Task: estimate the ωB97X-D3(BJ) result for gaseous RuI2(CO)3⁺ (doublet, rearranged, cation of: tricarbonyldiiodoruthenium).
Answer: zero-point energy 0.754 eV

Task: estimate the ωB97X-D3(BJ) result for gaseous Si(OtBu)2 (name: bis(tert-butoxo)silicon).
Answer: zero-point energy 6.925 eV

Task: estimate the ωB97X-D3(BJ) result for gaseous HfBr⁻ (triplet, anion of: hafnium monobromide).
Answer: zero-point energy 0.012 eV and ωe 187 cm-1

Q: What does ωB97X-D3(BJ) give for gaseous OsOCl3⁻ (singlet, anion of: trichlorooxoosmium)?
A: The zero-point energy is 0.172 eV, the lowest harmonic vibrational frequency is 59 cm-1 and the highest harmonic frequency is 1006 cm-1.

Task: estimate the ωB97X-D3(BJ) result for gaseous As(SH)2⁻ (singlet, anion of: bis(sulfanyl)arsenic).
Answer: zero-point energy 0.517 eV, lowest harmonic vibrational frequency 152 cm-1 and highest harmonic frequency 2686 cm-1

Task: estimate the ωB97X-D3(BJ) result for gaseous CBrI2 (name: bromodiiodomethyl radical).
Answer: zero-point energy 0.139 eV

Q: What does ωB97X-D3(BJ) give for gaseous AlFBr⁻ (singlet, anion of: bromofluoroaluminium)?
A: The zero-point energy is 0.068 eV.

Task: estimate the ωB97X-D3(BJ) result for gaseous YO(OH)⁺ (doublet, cation of: hydroxooxoyttrium).
Answer: zero-point energy 0.393 eV

Task: estimate the ωB97X-D3(BJ) result for gaseous ClF4⁺ (singlet, cation of: chlorine tetrafluoride).
Answer: zero-point energy 0.340 eV, lowest harmonic vibrational frequency 206 cm-1 and highest harmonic frequency 888 cm-1

Q: What does ωB97X-D3(BJ) give for gaseous W(iPr)Cl5⁻ (doublet, anion of: pentachloro(isopropyl)tungsten)?
A: The zero-point energy is 2.726 eV.

Q: What does ωB97X-D3(BJ) give for gaseous SnFCl⁻ (doublet, anion of: chlorofluorotin)?
A: The zero-point energy is 0.055 eV.

Q: What does ωB97X-D3(BJ) give for gaseous ZnEt2(NHMe2)⁺ (doublet, cation of: (dimethylamine)diethylzinc)?
A: The zero-point energy is 6.104 eV.

Q: What does ωB97X-D3(BJ) give for gaseous SiMe3(OPh)⁺ (doublet, cation of: trimethyl(phenoxy)silane)?
A: The zero-point energy is 5.640 eV.

Q: What does ωB97X-D3(BJ) give for gaseous La(SH)2⁺ (singlet, cation of: bis(sulfanyl)lanthanum)?
A: The zero-point energy is 0.469 eV, the lowest harmonic vibrational frequency is 82 cm-1 and the highest harmonic frequency is 2732 cm-1.

Task: estimate the ωB97X-D3(BJ) result for gaseous TiF(OH)⁻ (doublet, anion of: fluoro(hydroxo)titanium).
Answer: zero-point energy 0.362 eV

Q: What does ωB97X-D3(BJ) give for gaseous InCl3(OH2)⁺ (doublet, cation of: aquatrichloroindium)?
A: The zero-point energy is 0.758 eV, the lowest harmonic vibrational frequency is 51 cm-1 and the highest harmonic frequency is 3868 cm-1.